Computed values

With ωB97M-V//ωB97X-D3(BJ), we obtain for F⁻ formation via the gas-phase ion-pair process GaF + e → F⁻ + Ga⁺ + e (remark: not checked against measurements) a thermodynamic threshold energy at 0 K of 8.55 eV. With r²SCAN-D4//ωB97X-D3(BJ), we obtain for gaseous CFClBr2 (name: dibromochlorofluoromethane) (remark: this method's mean absolute error is over its lab check's limit) a first vertical ionization energy of 10.26 eV. With rev-vdW-DF2, we obtain for the dissociation of Rh(cyclo[C(CHCH$_{3}$)CHCHCHCH])(CHD)* into Rh(CHD)* and cyclo[C(CHCH$_{3}$)CHCHCHCH]* on the Rh(211) surface (chd: 1,3-cyclohexadiene) (remark: this method missed its lab check) a forward activation barrier from the adsorbed reactant of 0.35 eV. With optB88-vdW//rev-vdW-DF2, we obtain for the surface reaction SiH$_{3}$SiH$_{2}$SiH$_{2}$(a) → SiH$_{3}$SiH$_{2}$(a) + SiH$_{2}$(a) on ZrSi$_{2}$(021) terminated by Si (cell with c < a < b) (remark: not checked against measurements) a ΔE$_{rxn}$ (species adsorbed separately) of -0.46 eV. With LDA on r²SCAN+rVV10 geometries, we obtain for a slab of Pca2_1 ZrO$_{2}$(001) in contact on both sides with the Ni face of short-circuited NiSi$_{2}$(001) electrodes (8-cation-layer film, CaF2-type NiSi$_{2}$ electrodes strained to the film's lattice, monodomain, sharp interfaces, polarization referenced to the cubic fluorite phase) (remark: not checked against measurements; the electrode is strained by up to 5.8%) an electric field across the film thickness (negative when opposing the polarisation) of 0.9 MV/cm. Calculations on the reaction SiH3CH3(g) → SiH2CH3* + H* (dissociative adsorption) at the two atoms of one dimer (bare Si and bare Si) on clean Si0.5Ge0.5(001)-2×1, strained to the lattice of Si (−2.0%) (2.36 nm² cell) with transition-state theory on HSE06-D3(BJ)//r²SCAN+rVV10 (remark: r2SCAN+rVV10 missed its lab check on barriers; one random arrangement of the alloy) yield a log10 of the reaction rate per free site in s⁻¹ from the gas at 1 Torr and 400 °C of 3.3, a log10 of the reaction rate per free site in s⁻¹ from the gas at 1 Torr and 600 °C of 3.0, a log10 of the reaction rate per free site in s⁻¹ from the gas at 1 Torr and 800 °C of 2.9, a log10 of the reaction rate per free site in s⁻¹ from the gas at 1 Torr and 1000 °C of 2.8, a log₁₀ of the first-order rate constant for reaction from the adsorbed state, in s⁻¹, at 400 °C of 9.5 and a log₁₀ of the first-order rate constant for reaction from the adsorbed state, in s⁻¹, at 600 °C of 10.1. Calculations on $\mathrm{Cd_{Hf}}$ in monoclinic hafnium oxide (defect charge of -2) with r2SCAN (remark: such values missed their lab check, which had only other elements; the frozen core may make Hf's shifts 10 to 20% too large) yield a Hf 4f XPS binding energy shift from the pristine host (initial-state approximation, one atom 3.3 Å away from the defect center) of -0.57 eV, a Hf 4f binding energy shift from the defect-free crystal in the initial-state approximation, for one atom 3.4 Å from the defect centre (lower value of 2 site types at this distance) of -0.53 eV, a Hf 4f BE(defective) − BE(pristine), initial state only, 3-atom mean for the higher-valued of 2 kinds of site at 3.4 Å from the defect centre of -0.42 eV, a Hf 4f binding energy shift from the defect-free crystal in the initial-state approximation, for one atom 3.5 Å from the defect centre (lower value of 2 site types at this distance) of -0.55 eV, an initial-state Hf 4f core-level binding energy shift relative to the pristine crystal for an atom 3.5 Å from the defect center (higher value of 2 inequivalent site types at that distance) of -0.43 eV and a Hf 4f XPS binding energy shift from the pristine host (initial-state approximation, one atom 3.9 Å away from the defect center) of -0.58 eV. With r2SCAN, we obtain for an O atom (bonded to 3 In; to 4 In without the defect; 1.88 Å from the defect) at interstitial H (charge -1; as a hydroxyl; nearest metals In at 2.4 Å, In at 2.5 Å, In at 2.6 Å, In at 2.9 Å and In at 3.1 Å) in amorphous InGaZnO_x (In/Ga/Zn molar ratio 10/1/1) (remark: not checked against measurements; a learned potential made the glass; it may ionize in a larger cell; metals trap two of the electrons, and in HSE06 such forms are almost never as stable as charge +1; without the cell's charged background, about 0.2 eV higher per unit of positive charge; with the core hole its sign may differ) an initial-state O 1s core-level shift (CLS) from the mean O binding energy in the defect-free film of -0.42 eV and an initial-state contribution to the O 1s binding energy shift, referenced to the same atom with no defect present of -0.41 eV. With rev-vdW-DF2, we obtain for the NH$_{2}$ adsorbate on Ru(0001) precovered with ethylcyclopentadienyl at an areal density of 1.3 nm⁻² (simulation cell of 1.59 nm² in the surface plane) a net Bader charge of the adsorbate of -0.35 e, an adsorption-induced work function change of -0.13 eV and a highest unscaled harmonic adsorbate frequency ω$_{max}$ of 3406 cm-1. With r2SCAN, we obtain for an O atom (bonded to 1 In and 2 Ga; 2.14 Å from the defect) at an O vacancy holding two H (charge +2; as one H on metal and a hydroxyl; the missing O was bonded to 2 Ga and 1 Zn; nearest metals Ga at 1.9 Å, Ga at 2.0 Å, Zn at 2.9 Å, Ga at 3.3 Å and Ga at 3.3 Å) in amorphous InGaZnO_x (In/Ga/Zn molar ratio 1/3/2) (remark: not checked against measurements; a learned potential made the glass; without the cell's charged background, about 0.2 eV higher per unit of positive charge; with the core hole its sign may differ) an initial-state O 1s core-level shift (CLS) from the mean O binding energy in the defect-free film of 0.58 eV and an initial-state contribution to the O 1s binding energy shift, referenced to the same atom with no defect present of 0.43 eV. Calculations on the reaction O-H* + Hf(NMe2)4 → O-Hf(NMe2)3* + HNMe2 (Hf(NMe2)4 = tetrakis(dimethylamido)hafnium) at a full inhibitor layer of CF3COOH (bound by CF3COOH + OH* → C2O2F3* + H2O; 3.4 per nm²) on a-SiO$_{2}$ (4.1 OH/nm²) (lateral cell area: 1.45 nm²) with ωB97M-V//r²SCAN+rVV10 (remark: not checked against measurements; one patch of a glass that a learned potential made; the slab has a lower form) yield a reaction energy from the separated reactants to the adsorbed products of -1.04 eV and a ΔE$_{r}$ for non-interacting reactants going to non-interacting products of -0.63 eV. With r2SCAN, we obtain for layered hexagonal (held flat) Zn0.67Mg0.33O with uncompensated vacancies on 2.08% of the O sites (stress-free, one quasi-random Zn32Mg16O47 cell) (remark: not checked against measurements) an a of 3.438 angstrom and a c lattice parameter of 4.350 angstrom.